We ran PBEsol + Landauer transport on oxygen at a Σ3 (112)[1-10] symmetrical tilt grain boundary in face-centered cubic iridium (interstitial site, solute coverage 2.76 atoms/nm²) (remark: the same calculation in r2SCAN missed its lab check on pure metals' clean boundaries; may not be converged) and found that its additional specific resistance due to the solute is -0.019 fΩ m², its specific resistance is 0.544 fΩ m², its average probability of electron reflection is 52.2 % and its Landauer G/A is 0.9594 ×10¹⁵ S/m².

When Ge replacing Zn in ZnTe (space group F-43m) (spin-polarized, total moment 0 μB at charge state +2 and 1 μB at charge state +1) is calculated with r²SCAN (remark: such energies were too low in their lab check), the classical (Franck-Condon) emission energy for radiative electron capture at charge +2 is 1.30 eV and the vertical hole photoionization energy of the defect in charge state +2 is 0.50 eV.